We ran PBE0@PBE on NbLi2SbO6 in R3 and found that its calculated smallest valence-to-conduction band gap at the same k-point is 5.541 eV.

When Al4NAsSb2 in R3m (on the lattice of Ga4NAsSb2) is calculated with r2SCAN meta-GGA, the DOS within ~0.2 eV of EF is 0.143 states/eV per atom.

We ran DFT-LDA on SnHgF6 in P4/mmm and found that its ΔEf is -1.96 eV per atom.

When wurtzite GaSb in P63mc (+1.2% biaxial strain in the (0001) plane) is calculated with PET-MAD-S 1.6+D3(BJ) (machine-learned potential), the atomic volume is 29.0 Å³ per atom.

We ran LDA (VWN) on a nanosheet of ReMoS4 (+2% in-plane biaxial strain) and found that its DOS within ~0.2 eV of EF is 0.576 states/eV per atom.

When ordered ZnS0.5Se0.5 in P3m1 ((0001) plane strained biaxially by -0.8%) is calculated with r2SCAN meta-GGA, the CBM effective mass is 0.16 m0.

We ran mBJ on CsCuO in I4/mmm (remark: doubtful) and found that its orientationally averaged effective hole mass (harmonic average) is 2.086 m0.

We ran DFT (PBE) on zinc-blende GaAs in F-43m and found that its G_VRH is 40.43 GPa, its isotropic Young's modulus in the Voigt–Reuss–Hill (VRH) scheme is 99.17 GPa, its elastic stiffness coefficient c11 is 98.74 GPa, its elastic stiffness coefficient c12 is 41.27 GPa and its elastic stiffness coefficient c44 is 50.82 GPa. In the lab, it shows a shear modulus of 48.8 GPa (zincblende, isotropic polycrystal average), a Young's modulus of 123 GPa, a C11 of 120 GPa (zincblende), a C12 of 54.8 GPa and a C44 of 59.4 GPa (zinc blende, 300 K).

When WTiZrN3 in P3m1 is calculated with MACE-MPA-0 (machine-learned potential), the elastic stiffness coefficient c44 is 122.9 GPa.

We ran PBE+D3(BJ) on nickel phosphorus trisulfide in C2/m (shear strain of +4.5% between the [100] and [010] directions) and found that its magnetization M is 0.00 μB per atom.

We ran DFT (PBEsol) on Ca3Ag3As2P in P-62c and found that its mass per unit volume is 5.717 g/cm^3, its mean NN distance is 2.753 Å, its lattice constant a is 7.042 Å and its unit cell dimension c is 8.448 Å.

When FeHgBa2S4 in P4/mmm ((110) plane strained biaxially by -0.5%) is calculated with DFT (PBEsol), the lattice constant a is 4.535 Å, the unit cell dimension c is 10.54 Å, the mass per unit volume is 5.053 g/cm^3, the mean NN distance is 2.512 Å, the shortest center-to-vertex distance in the S coordination polyhedron is 2.268 Å and the distance from S to its farthest first-shell neighbor is 2.363 Å.

We ran PET-MAD-S 1.6 (machine-learned potential) on AlGa2YN4 in P-42m and found that its G_VRH is 69.31 GPa, its isotropic Young's modulus in the Voigt–Reuss–Hill (VRH) scheme is 182.6 GPa, its elastic stiffness coefficient c11 is 230.8 GPa, its elastic stiffness coefficient c12 is 137.8 GPa, its elastic stiffness coefficient c13 is 135.4 GPa and its elastic stiffness coefficient c33 is 219.6 GPa.

We ran DFT (PBEsol) on VHfN2 in P4/mmm (remark: doubtful) and found that its magnetization M is 0.15 μB per atom.

When CuZr in Pm-3m (-0.5% uniaxial strain along [110]) is calculated with EAM (force field), the atomic volume is 16.7 Å³ per atom.

We ran PBE+D3(BJ) on PtSnS4 in P3m1 and found that its atomic volume is 20.5 Å³ per atom.

When Ga3PAsSb in Cm is calculated with DFT (PBE), the ΔEf is -0.25 eV per atom.

We ran r2SCAN meta-GGA on NbRuSr2O6 in I4/m ((001) plane strained biaxially by -0.75%) and found that its DOS within ~0.2 eV of EF is 0.283 states/eV per atom, its spin polarisation of the electronic states near the Fermi level is -99.77 % and its largest on-site spin moment is 0.619 μ_B.

When Ta5ZrC6 in P2/m is calculated with DFT (PBEsol), the lattice constant a is 5.480 Å, the unit-cell parameter b is 3.166 Å, the unit cell dimension c is 7.756 Å, the mass per unit volume is 13.18 g/cm^3, the mean NN distance is 2.223 Å and the β (conventional cell) is 90.05 deg.

When WTa6 in Fmmm is calculated with r²SCAN+rVV10, the DOS within ~0.2 eV of EF is 1.119 states/eV per atom.

When Ba3B6Ge2O16 in P-1 (+2% biaxial strain in (001), no Poisson relaxation) is calculated with DFT (PBEsol), the elastic strain energy is 4.812 meV atom⁻¹ and the direction-averaged in-plane stress σip (positive for tension) is 3.220 GPa.

We ran PET-OMat-S (machine-learned potential) on NbVCN in R3m and found that its atomic volume is 10.2 Å³ per atom.

When ordered WS0.5Se1.5 in Pmn2_1 ((001) plane strained biaxially by -0.75%) is calculated with PBE+D3(BJ) (remark: doubtful), the CBM effective mass is 0.44 m0.

When Zr2LuNaO6 in Fm-3m is calculated with MACE-MPA-0 (machine-learned potential), the bulk modulus K is 167 GPa.

When Pb2SnTiO6 in Pmm2 is calculated with DFT (PBE), the ΔEf is -1.85 eV per atom.

We ran DFT (PBEsol) on ordered Si1.5Ge0.5C in Cm ((001) plane strained biaxially by +0.75%) and found that its atomic volume is 13.3 Å³ per atom.

When InB3Al2N6 in P3m1 is calculated with SevenNet-0 (machine-learned potential), the atomic volume is 9.0 Å³ per atom.

We ran DFT (PBEsol) on Ni3Co3Ru2 in P-4m2 (remark: doubtful) and found that its magnetization M is 0.64 μB per atom.

When TaNb7N8 in Fmm2 (-3% uniaxial strain along [001]) is calculated with revPBE (remark: doubtful: the average over energy may be far from the value at the Fermi level itself, and can even change the other way), the DOS within ~0.4 eV of EF is 0.107 states/eV per atom.

When MnZn3 in Pm-3m is calculated with DFT (PBEsol) (remark: not the ground state), the bulk modulus K is 103 GPa.

When ordered Zn0.5Cd0.25Hg0.25Te in Cm is calculated with DFT (PBEsol), the ΔEf is -0.33 eV per atom.

When GaB4N3As2 in Cm is calculated with DFT-LDA, the orientationally averaged effective hole mass (harmonic average) is 0.487 m0.